Calculated properties

compound; symmetry; case; theory; remark; result
BiSbSeTe₂; R3m; freestanding sheet, 2 layers thick; HSE; -; calculated direct band gap 0.697 eV
Cu₄TiP₂As₂; P4/mmm; -; GGA-PBEsol; -; near-Fermi-level density of states (DOS, window half-width ≈ 0.4 eV) 0.536 states/eV per atom
AlBN₂; -; thin film exposing the (112̄0) face, ~9 Å thick ({110} of the parent cubic lattice), outermost N replaced by P; PBE+D3(BJ); -; ionization potential (IP) 5.30 eV
CuZnO₂; P4̄m2; at a (001) biaxial strain of +1%; r²SCAN; -; near-Fermi-level density of states (DOS, window half-width ≈ 0.4 eV) 0.574 states/eV per atom
barium zirconate; Cmmm; N at the O position (site 2 of 2), +0.8% equibiaxial strain parallel to (110), N doping level 8.33%; GGA-PBEsol; -; "net spin magnetic moment per cell 1 Bohr magnetons; highest spin magnetic moment among all atomic sites 0.616 Bohr magnetons"
WPSb(010); Cmc2₁; 6.0 Å thick film; r²SCAN+rVV10; -; ionization potential (IP) 4.92 eV
ordered Mo₀.₅W₀.₅O₃; P4mm; N at the O position (next to 1 W), on 1 of 24 sublattice sites; PW91; -; calculated E_gap (HOMO-LUMO) 0.000 eV
LiCaMg₂(110); P4/mmm; 10.2 Å thick film; GGA-PBEsol; doubtful: it includes the strain energy of another functional's geometry; surface energy γ 0.62 J m-2
Ga₂AlSb₃(112̄0); P3m1; 4.3 Å thick film; GGA-PBE; -; ionization potential (IP) 4.89 eV
ordered Ta₀.₂₅Nb₀.₇₅N; P6̄m2; neutral interstitial H atom, calculated in a cell of 24 atoms; GGA-PBE; -; near-Fermi-level density of states (DOS, window half-width ≈ 0.4 eV) 0.096 states/eV per atom
c-boron nitride(110); -; 5.1 Å thick film; GGA-PBEsol; -; ionization potential (IP) 6.51 eV
PtCu₅(100); C2/m; 15.7 Å thick film; r²SCAN; -; "average nearest-neighbor distance 2.500 Å; slab thickness between the outermost nuclei 13.84 Å; min. internuclear distance 2.436 Å"
Sn₂BiSb₃Te₈; Pm; freestanding sheet, 2 layers thick; r²SCAN+rVV10; -; average electron effective mass 0.12 m_e
SnBiSbTe4; R3m; -; DFT-LDA; -; B0 43 GPa
Li₈BC₇; P1̄; middle one of the dopant pairs; PBE0@PBE; -; "calculated largest Eg near the Fermi energy 3.884 eV; calculated E_gap (HOMO-LUMO) 3.884 eV"
double perovskite Cs2AgSbCl6; Fm-3m; -; GGA-PBE; -; "relative permittivity εr (electronic contribution, averaged over directions) 4.315; orientationally averaged refractive index in the long-wavelength limit 2.077; birefringence n∥ − n⊥ relative to the optic axis 0.000"